Computed values

DFT-PBEsol gives AlNO4 [P3_121, no. 152] ([0001], [1-100] shear strain component = +3%) a mean electron mass of 0.55 m_e.

SCAN predicts that ordered Ge0.25Si0.75O2 [C2, no. 5] (-1.2% (001) biaxial strain) has a mean electron mass of 0.58 m_e.

DFT-PBEsol gives Y4Sc3InN8 [P2/m, no. 10] (uniaxially strained by +2% along [001], zero transverse strain) (remark: doubtful) a mean electron mass of 0.23 m_e.

DFT-PBE gives ordered Ge0.125Si0.875 [P-43m, no. 215] a mean electron mass of 0.29 m_e.

DFT-PBE gives tetragonal perovskite SrHfO3 a mean electron mass of 0.65 m_e.

DFT-PBEsol predicts that Mn2BiI [P3m1] (remark: doubtful) has a mean electron mass of 0.43 m_e.

GFN1-xTB (tight binding) predicts that a sheet of ZrPtS2Se2 (-0.75% biaxial strain in its plane) (remark: doubtful: the cells may differ in a second way, such as a distortion that only some of them made, so their differences needn't come from the stated change) has a mean electron mass of 0.82 m_e.

GLLB-SC predicts that W3MoSe6Te2 [P3m1] (+1.5% biaxial strain in the (0001) plane) has a mean electron mass of 0.68 m_e.

DFT-PBE gives ZrSn3S8 [R-3m, no. 166] a mean electron mass of 0.48 m_e.

DFT-PBEsol predicts that Sc2AlGaN4 [P-1, no. 2] (P-1 site ordering, fraction of unlike pairs = 80%) has a mean electron mass of 0.39 m_e.

DFT-PBE predicts that Ag2InGaS4 [I-4] (+3.6% shear strain between [001] and [100]) has a mean electron mass of 0.11 m_e.

DFT-PBE predicts that NaCu2Br3 [Cmcm, no. 63] has a mean electron mass of 0.33 m_e.

optB88-vdW gives Sc2GaAlO6 [Cm, no. 8] (+1.5% axial strain in the [100] direction) a mean electron mass of 0.61 m_e.

GLLB-SC gives YAlO3 [Imma] (+1% biaxial strain in the (001) plane) a mean electron mass of 0.84 m_e.

mBJ gives Hf2ZrO6 [Immm] (remark: doubtful) a mean electron mass of 1.45 m_e.

DFT-PBE gives Li2TaNbO6 [R3] (+1% uniaxial strain along [0001]) (remark: doubtful) a mean electron mass of 1.50 m_e.